We ran SCAN+rVV10 on Fr2CuAgTiS4 (C222) (+2% axial strain along [010] at fixed cross-section) and found that its strain energy Es is 1.448 meV per atom and its uniaxial stress σ (positive in tension) is 1.005 GPa.
When Sn2Pb3Se2Te3 (R3m) (-2.4% axial strain along [1-100] at fixed cross-section) is calculated with MACE-MPA-0 (machine-learned potential), the strain energy Es is 3.829 meV per atom and the uniaxial stress σ (positive in tension) is -1.623 GPa.
We ran r²SCAN on KInC2O6 (R-3) (under biaxial strain of +1.6% in the (0001) plane) and found that its strain energy Es is 2.370 meV per atom and its average in-plane stress (tensile positive) is 1.803 GPa.
We ran r2SCAN+SOC on InGaS2Se (Cm) (under biaxial strain of +1.5% in the (001) plane) and found that its strain energy Es is 2.218 meV per atom and its average in-plane stress (tensile positive) is 0.921 GPa.
We ran SCAN+rVV10 on zinc blende ZnS (uniaxial strain ε = -3% along [001]) and found that its strain energy Es is 3.107 meV per atom and its uniaxial stress σ (positive in tension) is -1.603 GPa.
When Sr2Mg3O5 (Immm) (+1.6% axial strain along [001] at fixed cross-section) is calculated with rigid-ion Morse (force field), the strain energy Es is 2.155 meV per atom and the uniaxial stress σ (positive in tension) is 3.219 GPa.
We ran MS0 on ScAlN2 (P3m1) (-2.4% biaxial strain in the (0001) plane) and found that its strain energy Es is 12.59 meV per atom and its average in-plane stress (tensile positive) is -6.866 GPa.
When SrHfV2O8 (C2/m) (uniaxial strain ε = +1.5% along [001]) is calculated with vdW-DF2, the strain energy Es is 0.781 meV per atom and the uniaxial stress σ (positive in tension) is 1.149 GPa.
We ran PBEsol on CsRb2InBr3Cl (Pm) (under biaxial strain of +0.8% in the (001) plane) and found that its strain energy Es is 0.239 meV per atom and its average in-plane stress (tensile positive) is 0.122 GPa.
We ran PET-OMat-S (machine-learned potential) on Al3PAs2 (Imm2) (under biaxial strain of -3% in the (001) plane) and found that its strain energy Es is 15.05 meV per atom and its average in-plane stress (tensile positive) is -3.702 GPa.
When wurtzite CdS (P63mc) (+2% uniaxial strain along [11-20]) is calculated with Stillinger-Weber (force field), the strain energy Es is 3.154 meV per atom and the uniaxial stress σ (positive in tension) is 2.019 GPa.
When Si4GeSn3 (P2) (uniaxial strain ε = +2.4% along [001]) is calculated with HSE12s, the strain energy Es is 4.182 meV per atom and the uniaxial stress σ (positive in tension) is 2.229 GPa.
We ran PBEsol on Sr3CaO4 (Pm-3m) (+1% uniaxial strain along [001], other dimensions held) and found that its strain energy Es is 0.799 meV per atom and its uniaxial stress σ (positive in tension) is 1.813 GPa.
When In3GaP3As (Amm2) (under biaxial strain of +3% in the (001) plane) is calculated with r²SCAN, the strain energy Es is 13.05 meV per atom and the average in-plane stress (tensile positive) is 2.703 GPa.
We ran r²SCAN on Al2O3 (R3m) (under biaxial strain of +3% in the (0001) plane, other dimensions fixed) and found that its strain energy Es is 29.55 meV per atom and its average in-plane stress (tensile positive) is 16.86 GPa.
When Cs2KZrOH5 (I4mm) (uniaxial strain ε = -0.5% along [100]) is calculated with MACE-MPA-0 (machine-learned potential), the strain energy Es is 0.047 meV per atom and the uniaxial stress σ (positive in tension) is -0.143 GPa.